Computed values

tetragonal (P42/nmc) ZrO2, clamped to the polar phase's (101) plane at 0% biaxial strain, in its own lowest orientation | r2SCAN+rVV10 (remark: not checked against measurements) | smallest pseudocubic lattice constant 5.061 Å | intermediate pseudocubic lattice parameter 5.090 Å | longest pseudocubic axis 5.212 Å
the gas-phase reaction BHBr2 → BBr + HBr | transition-state theory on CCSD(T)//ωB97M-V with Lindemann falloff (remark: the same calculation in ωB97M-V missed its lab check on main-group rates; the saddle lies below the separated products) | log10 of the rate constant in s⁻¹ at 300 °C in 100 Pa of N2 -18.0
an extra Mo atom in amorphous Ga2O3, charge 0, mean over cells' lowest sites | HSE06 on r2SCAN geometries (remark: not checked against measurements; a learned potential made the glass; charge or spin leaves the guest in some cells; an electronic state is unsure) | solution energy relative to a free Mo atom -3.66 eV
clean Si(001)-(2×1) surface with one Sb substituted just below the reaction site, reaction Si2H6(g) → Si2H5* + H* (dissociative adsorption) at the two atoms of one dimer (bare Si and bare Si), periodic surface cell, 2.36 nm² | transition-state theory on RPBE//r2SCAN+rVV10 (remark: r2SCAN+rVV10 missed its lab check on barriers; its electronic state is in doubt) | log10(rate/s⁻¹) per free site from the gas at 1 Torr, 400 °C -1.9 | log10(rate/s⁻¹) per free site from the gas at 1 Torr, 600 °C -1.1 | log10(rate/s⁻¹) per free site from the gas at 1 Torr, 800 °C -0.5 | log10(rate/s⁻¹) per free site from the gas at 1 Torr, 1000 °C -0.1
amorphous InGaZnO4, O atom (bonded to 1 In, 1 Ga and 1 Zn; 3.51 Å from the defect) at an O vacancy (charge 0; the missing O was bonded to 1 In and 3 Zn; nearest metals In at 1.5 Å, Zn at 2.0 Å, Zn at 2.1 Å, Zn at 2.2 Å and Ga at 3.9 Å) | HSE06 on r2SCAN geometries (remark: such values missed their lab check; a learned potential made the glass) | oxygen-17 quadrupolar coupling C_Q 6.11 MHz
amorphous In-Zn-O with In:Zn = 1:2, O atom (bonded to 4 Zn; 3.56 Å from the defect) at an O vacancy (charge 0; the missing O was bonded to 2 In and 2 Zn; nearest metals Zn at 1.7 Å, In at 1.8 Å, In at 2.1 Å, Zn at 2.9 Å and Zn at 3.5 Å) | LAK on r2SCAN geometries (remark: such values missed their lab check; a learned potential made the glass; it may ionize in a larger cell) | oxygen-17 quadrupolar coupling C_Q -0.69 MHz
[Ga(NH3)(H2O)5]³⁺(aq) ⇌ [Ga(NH3)(OH)(H2O)4]²⁺(aq) + H⁺(aq) | PBE0-D3(BJ)/SMD//B3LYP-D4 with no outer waters and a literature proton hydration energy (remark: the same calculation in ωB97M-V/SMD missed its lab check; the method's mean absolute error on like measurements is 4.1 log units) | pKa value at 25 °C -1.9
methyl-functionalized amorphous SiO2 (model of SiOCH) with 2.8 Si-CH3/nm² and 1.4 OH/nm², reaction benzotriazole → C6H4N3* + H* (by N-H scission, opening one of the surface's Si-O bonds), simulation cell cross-section 1.45 nm² | HSE06-D3(BJ)//r2SCAN+rVV10 (remark: r2SCAN+rVV10 missed its lab check on barriers; one patch of a glass that a learned potential made; the slab may have a lower form) | surface reaction barrier starting from the adsorbed state 1.96 eV | apparent activation energy relative to the separated reactants 0.93 eV
Ta3N5 (Cmcm), interstitial Zn | HSE06 (remark: a further charge may be stable; a lower state may be missing; this method missed its lab check) | most positive stable charge 2 e | lowest stable charge state 0.00 e
first transition state in the aqueous cleavage of the Sn-O bond of Sn(OH)3-OGa(OH)2(H2O) (a cluster model of an oxide of In, Ga, Zn or Sn, such as IGZO or ITO) by oxalic acid, 3 further explicit waters, etchant at 1 mol/L, a path on which the metal first binds the new group; at this point: Sn-O forms | ωB97M-V/SMD//B3LYP-D4 | Wiberg bond index (WBI) for the Sn-O bond to the departing group 0.46 | q_IAO(central Sn) 2.00 e | q_IAO(leaving O) -0.83 e | Wiberg index of the developing Sn···O bond 0.04
(100)-cut slab of B1-AlN (Fm-3m) with 6 cationic layers and vacuum on both sides, no adsorbates | one-shot HSE06 on r2SCAN+rVV10 orbitals and geometries (remark: not checked against measurements) | surface energy per unit area (mean of both faces) 1.49 J m⁻² | total energy with respect to the bulk wurtzite structure (space group P63mc) 565.9 meV per cation | energy of the crystal that it was cut from relative to the bulk wurtzite (P63mc) phase 314.4 meV per cation
YF3 (010) surface, reaction Y(CH3)2* + F* → Y vacancy + YF(CH3)2(g) at a top Y atom (originally bonded to 8 F), 1.66 nm^2 surface supercell | ωB97M-V//r2SCAN+rVV10 (remark: not checked against measurements) | energy change on desorption of the etch product 6.22 eV
an isolated pair of neutral C and Cu atoms, lowest electronic state found, relative to the separate atoms | scalar-relativistic MP2 (remark: not checked against measurements) | interaction energy at a separation of 0.9 Å 34.12 eV | interaction energy at a separation of 1 Å 19.76 eV | interaction energy at a separation of 1.1 Å 10.78 eV | interaction energy at a separation of 1.2 Å 5.091 eV | interaction energy at a separation of 1.3 Å 1.638 eV | interaction energy at a separation of 1.4 Å -0.409 eV
hydrogenated amorphous silicon-carbon alloy (a-SiC:H) with 42 at.% H (model composition Si40C44H60), reaction Si-H + HCl → Si-Cl + H2 of one molecule with one Si-H bond, one representative site, reacting bond 1.48 Å, attacked Si coordinated by H (1.48 Å) and 3 C (1.85, 1.87, 1.89 Å), leaving H by 1 Si | transition-state theory on r2SCAN+rVV10 (remark: not checked against measurements; the glass is a bond-switching model; no tunnelling or back reaction) | log₁₀(k_0/s⁻¹) at 900 °C, with the zero-point term absorbed into the prefactor k_0 12.5
N impurity in the Σ5 (001) twist GB of bcc Mo, 1 solute atom per 0.99 nm² | r²SCAN (remark: only its sign was checked against measurements) | change in ideal work of separation per segregant atom, Rice-Wang thermodynamic model, segregant remaining at its as-fractured site (negative if embrittling) -0.08 eV | solute-induced change in work of separation, without solute migration to a more stable surface site -0.01 J m⁻²
amorphous HfO2 with 6.7 OH per nm², C atom (bonded to H and 2 C; one of 4 alike) of intact adsorbed benzotriazole, coverage 0.84 per nm² | PBEsol ΔSCF on r2SCAN+rVV10 geometries (remark: its lab check passed, but had no case like this; one small patch, and a learned potential made the glass) | C 1s core-level binding energy (CLBE, from the surface's pre-adsorption vacuum level, aligned to one measured peak) 289.82 eV
V–Ba pair (neutral atoms, isolated), unrestricted formalism, lowest electronic state obtained | scalar-relativistic r2SCAN | twice the total spin projection (2S_z) at 0.7 Å 1 | twice the total spin projection (2S_z) at 0.8 Å 1 | twice the total spin projection (2S_z) at 0.9 Å 1 | twice the total spin projection (2S_z) at 1 Å 1 | twice the total spin projection (2S_z) at 1.1 Å 1 | twice the total spin projection (2S_z) at 1.2 Å 3
free-standing (-111) slab of monoclinic (P21/c) ZrO2 with 6 cation layers, bare, doped with 1 Si for Zr per 44 Å² cell, dopants in the outermost cation layer | r2SCAN+rVV10 (remark: not checked against measurements; the k-mesh can miss a band edge) | IP (surface near the dopants) 7.54 eV | E_vac − E_VBM at the far surface 6.84 eV | electron affinity (EA) at the face closest to the dopants 3.63 eV | electron affinity χ on the far side of the film 2.93 eV | calculated bandgap (counting any surface states) 3.91 eV
reaction Ni(tmeda)Cl2* → Ni(CH3N(CH2)CH2CH2N(CH3)CH3)Cl2* + H* on Al/Ni-terminated NiAl(110) precovered with 12.2 Al per nm², 1.64 nm² cell, tmeda: tetramethylethylenediamine | harmonic transition-state theory on rev-vdW-DF2 (remark: this method missed its lab check on clean surfaces' barriers; only an estimate, as no saddle converged; may be too fast, as any rise to the separated fragments isn't counted) | log10 of the reactive sticking coefficient at 300 °C 0.0
amorphous In-Ga-Zn-O (In:Ga:Zn = 4:2:3), O atom (neighbours Zn at 2.09 Å (which has 4 O), In at 2.16 Å (5 O), In at 2.17 Å (6 O), In at 2.22 Å (5 O); 2.58 Å from the defect) at an O vacancy holding one H (charge +1; as H on metal; the missing O was bonded to 3 In and 1 Zn; nearest metals In at 2.1 Å, In at 2.3 Å, Zn at 2.4 Å, In at 2.7 Å and Zn at 3.1 Å) | r²SCAN (remark: such values missed their lab check; a learned potential made the glass) | oxygen-17 quadrupolar coupling C_Q -2.42 MHz | asymmetry parameter of the nuclear quadrupole interaction 0.71
F-Si(100) surface (2×1, 1 F on each dimer atom), etch step (*Si)2SiF2 + H2O(g) → (*Si)SiF2(OH) + *SiH (H2O breaking the Si-Si back bond; once the site has reacted with 1 F2), supercell cross-section 1.18 nm² | r2SCAN+rVV10 (remark: this method missed its lab check on barriers) | E_act (adsorbed reactants → TS) 1.07 eV | E_TS (relative to separated reactants) 0.51 eV | reverse activation energy 1.58 eV
amorphous Al2O3 with 7.2 OH per nm², O atom (bonded to W) of intact adsorbed WOCl4, coverage 0.90 per nm² | r2SCAN on r2SCAN+rVV10 geometries (remark: one small patch, and a learned potential made the glass; the surface is metastable, as it has a lower form; a bond of the surface opens) | Q_Bader of O (ground state) -0.73 e
amorphous In-Ga-O with In:Ga = 1:1, O atom (bonded to 3 In and 1 Ga; 3.43 Å from the defect) at an O vacancy (charge +2; the missing O was bonded to 1 In and 2 Ga; nearest metals Ga at 1.9 Å, In at 2.5 Å, Ga at 2.7 Å, In at 3.4 Å and Ga at 3.5 Å) | HSE06 on r2SCAN geometries (remark: such values missed their lab check; a learned potential made the glass; includes a lasting rearrangement of the glass) | oxygen-17 quadrupolar coupling C_Q 3.26 MHz
an isolated pair of neutral Ti and Ni atoms, lowest electronic state found, spin-unrestricted | scalar-relativistic r2SCAN | twice the total spin projection (2S_z) at 0.8 Å 2 | twice the total spin projection (2S_z) at 0.9 Å 2 | twice the total spin projection (2S_z) at 1 Å 2 | twice the total spin projection (2S_z) at 1.1 Å 2 | twice the total spin projection (2S_z) at 1.2 Å 2 | twice the total spin projection (2S_z) at 1.3 Å 2